First-principles data

## beta-AgGaO2, Zn_Ga center, 1/8 substitution
r²SCAN results
a-axis length: 5.539 angstrom
b lattice parameter: 7.136 angstrom
c-axis lattice parameter: 5.490 angstrom
mean dopant–neighbour distance over the 4 closest atoms: 1.949 angstrom
relative change in mean atomic volume: -0.526 %

## CeHg3 (P63/mmc)
GGA-PBEsol results
a-axis length: 6.684 angstrom
c-axis lattice parameter: 4.922 angstrom
mass density: 12.94 g/cm³
mean distance to the closest neighbouring atom: 3.114 angstrom
shortest interatomic contact: 3.100 angstrom
expt.: a = 6.755 Å (Ni3Sn type)

## α-Ge3N4, Co_Ge center (site 1 of 2), 1/12 substitution
r²SCAN results
a-axis length: 8.221 angstrom
c-axis lattice parameter: 5.958 angstrom
mean dopant–neighbour distance over the 4 closest atoms: 1.867 angstrom
relative change in mean atomic volume: 0.585 %

## Au4Ag (I4/mmm), In substituting for Ag, 1 in 5
r²SCAN results
remark: doubtful: the k-mesh, or the interpolation on it, may be too coarse
a-axis length: 2.935 angstrom
c-axis lattice parameter: 20.45 angstrom

## CaPdZn2Ge (C2), Al substituting for Zn (5-fold site), 1 in 10
r²SCAN results
a-axis length: 5.934 angstrom
b lattice parameter: 10.57 angstrom
c-axis lattice parameter: 4.162 angstrom
mean dopant–neighbour distance over the 5 closest atoms: 2.508 angstrom
relative change in mean atomic volume: -0.004 %

## Ba2O6SnZr (I4/mmm), F_O center, 1/18 substitution
r²SCAN results
a-axis length: 5.931 angstrom
c-axis lattice parameter: 8.466 angstrom
mean dopant–neighbour distance over the 2 closest atoms: 2.284 angstrom
relative change in mean atomic volume: 2.998 %

## Ag2O7W2 (P-1), Mo_W center (5-fold site), 1/8 substitution
r²SCAN results
a-axis length: 6.008 angstrom
b lattice parameter: 7.081 angstrom
c-axis lattice parameter: 7.600 angstrom
mean dopant–neighbour distance over the 5 closest atoms: 1.882 angstrom
relative change in mean atomic volume: -0.139 %

## anatase O2Ti, Au_Ti center, 1/10 substitution
r²SCAN results
a-axis length: 3.822 angstrom
c-axis lattice parameter: 9.579 angstrom
mean dopant–neighbour distance over the 6 closest atoms: 2.047 angstrom
relative change in mean atomic volume: 2.291 %

## AgO4S (P-1)
r²SCAN results
a-axis length: 4.717 angstrom
b lattice parameter: 4.758 angstrom
c-axis lattice parameter: 8.198 angstrom

## HfZn3Zr4 (P4/mmm), Ti_Zr center (next to 4 Hf, 4 Zn and 4 Zr), 1/16 substitution
r²SCAN results
a-axis length: 3.266 angstrom
c-axis lattice parameter: 14.52 angstrom
mean dopant–neighbour distance over the 12 closest atoms: 3.023 angstrom
relative change in mean atomic volume: -1.078 %

## Co2Fe5MnNi2 (P4mm), Ir_Co center (next to 4 Co and 8 Fe), 10% Ir substitution
GGA-PBEsol results
remark: doubtful
a-axis length: 2.451 angstrom
c-axis lattice parameter: 17.57 angstrom
mean dopant–neighbour distance over the 12 closest atoms: 2.509 angstrom
relative change in mean atomic volume: 0.483 %

## CuNi4Pt5 (P4/mmm), Ga_Pt center (site 1 of 3), 10% Ga substitution
GGA-PBEsol results
a-axis length: 2.683 angstrom
c-axis lattice parameter: 17.82 angstrom
mean dopant–neighbour distance over the 12 closest atoms: 2.613 angstrom
relative change in mean atomic volume: -0.819 %